{"compound": "PdTe2O5", "space_group": "C2/c, No. 15", "system": "at 300 kelvin", "method": "r2SCAN+rVV10", "lattice thermal conductivity (a) [W/(m K)]": 2.8, "lattice thermal conductivity (b) [W/(m K)]": 2.6, "lattice thermal conductivity (c) [W/(m K)]": 3.1}